DFT results

[r2SCAN+rVV10] PaIr3(111) [Pm-3m] on Au(111) [Fm-3m]: work of separation = 3.27 J m-2, minimum interfacial distance = 2.91 Å, contact potential difference = -0.687 eV
[r2SCAN+rVV10] P63/mmc Co(10-10) on Im-3m Fe(110): work of separation = 5.05 J m-2, minimum interfacial distance = 2.29 Å, contact potential difference = -0.173 eV
[r2SCAN+rVV10] P6/mmm LaCu2(10-11) on Pmc21 AlInN2(010) [wurtzite (10-10)] (remark: this method failed a lab check: work of separation): work of separation = 2.84 J m-2
[r2SCAN+rVV10 with HSE06 band edges] LaPd3(100) [Pm-3m] deposited on AuI(001) [P42/ncm] (remark: this method failed a lab check: a barrier's change between two metals on one substrate): n-SBH = 1.36 eV, p-SBH = 0.741 eV
[r²SCAN] Sr3Lu4O9 [No. 155]: epitaxial strain on silicon (111) at the optimal symmetry-conserving lattice match = 13.7 %, minimum matching area on Si(111) within 2% lattice mismatch = 90 Å², lattice mismatch strain with Si(111) for the best simple match that retains symmetry = 13.7 %, misfit strain for the best simple lattice match to Si(111) = 13.7 %
[r2SCAN+rVV10 with HSE06 band edges] Cmce P(010) on Fd-3m Ge(110): valence band lineup (film measured from the substrate) = 0.239 eV, conduction band lineup (film measured from the substrate) = -0.0393 eV
[r2SCAN+rVV10 with HSE06 band edges] YMg(100) [Pm-3m] deposited on SrO(100) [Fm-3m], coincidence cell 2 (remark: this method failed a lab check: a barrier's change between two metals on one substrate): n-SBH = 0.359 eV, p-SBH = 4.42 eV
[r2SCAN+rVV10 with HSE06 band edges] 1L-antimonene/1L-SnS2 (remark: unreliable, as it has next to no gap; this method failed a lab check: barrier for holes): valence band lineup (bottom layer measured from the top layer) = -2.43 eV
[r2SCAN+rVV10] TaO2(101) [P42/mnm] on Si(111) [Fd-3m] (remark: this method failed a lab check: work of separation): work of separation = 2.16 J m-2
[HSE06 with spin–orbit coupling] junction between InGaP (In content 50%) and AlAsP (P content 12.5%), strained to GaAs (001): conduction band lineup (second layer measured from the first layer) = -0.100 eV, valence band lineup (first layer measured from the second layer) = 0.134 eV, calculated band gap E_g of the first layer = 1.94 eV, calculated band gap E_g of the second layer = 1.97 eV
[r2SCAN+rVV10] BaZrN2(001) [P4/nmm] on Ga2O3(100) [C2/m]: work of separation = 0.958 J m-2, minimum interfacial distance = 2.02 Å, interfacial dipole = -2.83 eV
[r2SCAN+rVV10 with HSE06 band edges] Sr2Si(100) [Pnma]/YCrO3(110) [Pnma] stack: valence band lineup (film measured from the substrate) = 1.98 eV, conduction band lineup (film measured from the substrate) = -1.66 eV